gas-phase dissociative electron attachment e⁻ + Hf(iPr)(OMe)3 → Hf(OMe)3⁻ + iPr | PBE0-D3(BJ)//ωB97X-D3(BJ) (remark: not checked against measurements) | thermodynamic threshold (T = 0 K) 2.53 eV
otherwise H-covered 4H-SiC(0001) with bilayer steps, reaction B(CH3)3(g) → B(CH3)2* + CH3* (dissociative adsorption; B(CH3)2 goes to the C atom and CH3 to the Si atom) at an atom of a step's edge and a top atom bonded to it (bare C and bare Si), 2.62 nm² cell | ωB97M-V//r2SCAN+rVV10 (remark: r2SCAN+rVV10 missed its lab check on barriers) | energy barrier measured from the adsorbed state 0.11 eV | E<sub>TS</sub> − E(separated reactants) -0.50 eV | ΔE‡_rev 2.19 eV | energetic span δE, max(E<sub>j</sub> − E<sub>i</sub>) with state j after state i 0.11 eV
clean Pt(111), reaction MoO2Cl2 → MoO2Cl* + Cl* (dissociative adsorption), surface supercell of 1.07 nm² | r2SCAN+rVV10 (remark: its electronic state is in doubt; the saddle covers only a later part of the step; the saddle may be that of another motion) | Bader charge of the reacting Pt atom at the transition state 0.10 e | Bader charge of the reacting Mo atom at the transition state 2.16 e | Bader charge of the reacting Cl atom at the transition state -0.38 e
clean Cu(111), O atom (bonded to 3 Cu of the surface) of reacted O3 (split into O2 (on Cu) and O (on Cu)), adsorption density 1.14 nm⁻² | r2SCAN+rVV10 (remark: other products may be lower) | shortest O(adsorbate)–Cu(surface) bond length 1.86 Å | max. O-Cu bond length (adsorbate-substrate) 1.87 Å | vertical position with respect to the top non-H surface atom prior to adsorption 1.1 Å